Crystal & System & Theory & Remark & Result \\
\hline
bare Ru(0001) & reaction HfCl4 → HfCl3* + Cl* at a full inhibitor layer of benzaldehyde (bound by benzaldehyde → C7H5O* + ½ H2; 2.5 per nm²), 1.57 nm² cell & r²SCAN+rVV10 & not checked against measurements; the inhibitors move aside, over an unknown barrier & TS energy relative to separated reactants 0.04 eV; activation energy E$_a$ referenced to the adsorbed state 1.35 eV; increase in TS energy caused by the inhibitor, relative to the uninhibited surface, each at its best site 2.86 eV; reaction energy to the adsorbed products, relative to the separated reactants -0.81 eV \\
monoclinic hafnia & complex formed by a Mg atom occupying a Hf lattice site and a H interstitial defect (Mg$_{Hf}$–H$_{i}$), global-minimum configuration found for each charge state & HSE06 hybrid DFT & the pair may not be bound; it may have changed its form; not checked against measurements & (-1/-3) charge transition level above the VBM at -2% biaxial strain in the (001) plane 4.841 eV \\